Calculated properties

Ga4AlN5 (I-4); GGA-PBEsol (remark: without LO-TO splitting); highest phonon wavenumber at q = 0 (without LO–TO splitting): 696 cm-1
trigonal Pt2SSe5Zr (No. 156); TM; electronic density of states near the Fermi level (within about 0.2 eV): 0.114 states/eV per atom
orthorhombic GaInS3 (No. 36), -1% uniaxial strain parallel to [100]; r2SCAN+D3(BJ)-ATM; energy relative to the unstrained structure: 0.731 meV atom⁻¹; uniaxial normal stress (compression negative): -1.054 GPa
TiHfCAs (P-6m2); GGA-PBEsol; bulk elastic modulus: 178 GPa
orthorhombic Al2Ni3Y (No. 65), at the lattice parameters of YNi3Ga2; HISS; computed band gap: 0.00 eV
orthorhombic gallium monoxide (No. 44); AFQMC; cohesive energy: 4.614 eV/atom
monoclinic Cl4F2SrZn2 (No. 12); r2SCAN+D4; formation energy: -2.24 eV/atom
orthorhombic gallium(III) sulfide (No. 44), biaxially strained by +1% in the (001) plane, cell otherwise fixed; evGW0@r2SCAN; computed band gap: 3.20 eV [measured: unstrained Ga2S3 (α): optical gap = 3.42 eV (77 K)]